Simulation summary

We ran WC on rhombohedral Fe-Pd compound FePd in R-3m, no. 166 ((10-10)-plane biaxial strain: -1%) and found that its N(E) within ~0.2 eV of E_F is 0.939 states/eV per atom, its average v_F is 3.644 10⁵ m/s, its electron spin polarization in an energy window around E_F is -69.57 % and its maximum atom-resolved spin moment is 2.960 μ_B. Experiment gives unstrained FePd (CuAu (L1_0) type, ordered, P4/mmm) an ordered moment of 2.9 μB (for Fe, extrapolated to 0 K, neutron diffraction and magnetization).